DFT results

FeNiGe2 (iron nickel germanide) (Pmn21), (010)-oriented surface, 16.4 Å film; DFT-PBE (remark: doubtful: it includes the strain energy of another functional's geometry); surface energy 2.1 J/m²
Al5InSb6 (P31m), (10-10) surface, 13.1 Å film; DFT (LDA); electron affinity 4.2 eV
Al2NP (R3m), (11-20) surface, 6.9 Å film; DFT-r2SCAN; electron affinity 3.7 eV
Ti4Ge2Ni5Si (C2); DFT-PBEsol (remark: doubtful: the cell and its end members may not have kept one structure); energy of mixing from Ti2GeSi3 and Ti2GeNi3 in the C2 structure 38.74 meV/atom
PtNiCuAl2 (P3m1); DFT-PBEsol; volume 14 Å³ per atom
ordered GaP0.5Sb0.5 (R-3m); DFT-PBE; lattice constant a 3.719 Å; lattice constant c 20.75 Å; density 5.858 g/cm³; mean distance to the nearest neighbour 2.663 Å; shortest distance between two atoms 2.556 Å
CdHgSe2 (P3m1); DFT-HSE06; calculated widest gap near the Fermi level 0.590 eV; calculated gap between filled and empty levels 0.590 eV
V-W compound VW3 (Fm-3m); PET-OMat-S (machine-learned potential); volume 15 Å³ per atom